Calculated properties

Formula, System, Method, Remark, Activation energy offset from titanium self-diffusion by vacancy hopping (migration energy difference minus vacancy binding energy) [eV]
Ag on Ti's site in amorphous Ru50Ti50, mean over sites, PBEsol on r2SCAN geometries, the same calculation in r2SCAN missed its lab check; a learned potential made the glass; only 1 site gave a value; sites were chosen for an easy hop of the host's atom, -0.33
Zn on Ti's site in amorphous Ru50Ti50, mean over sites, r²SCAN, this method missed its lab check; a learned potential made the glass; only 1 site gave a value; sites were chosen for an easy hop of the host's atom, -0.05
Re on Ti's site in amorphous Ti42Si8N50, mean over sites, RPBE on r2SCAN geometries, not checked against measurements; a learned potential made the glass; the electronic state varies in some hops; other atoms move most in some hops; sites were chosen for an easy hop of the host's atom, 0.27